DFT results

## monoclinic Ag2HgSe3SnTe [Cm, no. 8]
HSE06+D3 results
ΔH_f: -0.2 eV/atom

## orthorhombic Au16Pd40SiTa8 [Pmmm, no. 47], no spin
DFT-r2SCAN results
ΔH_f: -0.3 eV/atom